First-principles data

Formula & Case & Theory & Result \\
\hline
fourth transition state in the aqueous cleavage of the Si-N bond of Si(OSiH3)2(NH2)-NHSiH3 (a cluster model of silicon oxynitride) by F⁻ with NH4⁺ & 3 further explicit waters, etchant at 1 mol/L, its parts already together, associative path; at this point: H transfer & ωB97M-V/SMD//B3LYP-D4 & Si–N(leaving group) Wiberg bond index 0.65; net atomic charge of the silicon centre from intrinsic atomic orbitals 1.79 e; IAO atomic charge on the departing N atom -1.19 e \\
the first intermediate in the aqueous cleavage of the Si-N bond of SiF3-NHSiH3 (a cluster model of silicon nitride) by HF2⁻ & 4 further explicit waters, etchant at 1 mol/L, associative path; at this point: adduct & ωB97M-V/SMD//B3LYP-D4 & Si–N(leaving group) Wiberg bond index 0.74; net atomic charge of the silicon centre from intrinsic atomic orbitals 2.00 e; IAO atomic charge on the departing N atom -1.18 e \\
second intermediate in the aqueous cleavage of the Si-N bond of Si(NHSiH3)2(NH2)-NHSiH3 (a cluster model of silicon nitride) by HF with H3PO4 & 3 further explicit waters, etchant at 1 mol/L, its parts already together, associative path; at this point: adduct & ωB97M-V/SMD//B3LYP-D4 & Si–N(leaving group) Wiberg bond index 0.55; net atomic charge of the silicon centre from intrinsic atomic orbitals 1.76 e; IAO atomic charge on the departing N atom -0.96 e; Si–F Wiberg index for the newly created bond 0.45 \\
fifth intermediate in the aqueous cleavage of the Si-N bond of Si(NH2)2(OH)-NHSiH3 (a cluster model of silicon nitride) by HF with acetic acid & 3 further explicit waters, etchant at 1 mol/L, its parts already together, associative path; at this point: adduct & ωB97M-V/SMD//B3LYP-D4 & Si–N(leaving group) Wiberg bond index 0.43; net atomic charge of the silicon centre from intrinsic atomic orbitals 1.81 e; IAO atomic charge on the departing N atom -0.94 e; Si–F Wiberg index for the newly created bond 0.48 \\